BaO2Zn [R-3m, no. 166] was studied in GGA-PBEsol, where its lowest ω_opt(Γ) (< 0 if imaginary) equals 102.4 cm-1, its average lattice thermal conductivity at room temperature equals 7.935 W m-1 K-1, its lattice thermal conductivity perpendicular to the c axis at room temperature equals 6.802 W m-1 K-1, its c-axis lattice thermal conductivity at room temperature equals 10.20 W m-1 K-1 and its average κ_L at room temperature (isotopically pure) equals 7.997 W m-1 K-1.

AsB2P [Pmc2_1, no. 26] (biaxially strained by +2.4% in the (001) plane) was studied in PBEsol+D3(BJ), where its lowest ω_opt(Γ) (< 0 if imaginary) equals 136.0 cm-1.